crystal; space group; system; theory; volume [Å³ per atom]
Al2NP; P3m1; P = 4.5 GPa; LDA; 14.2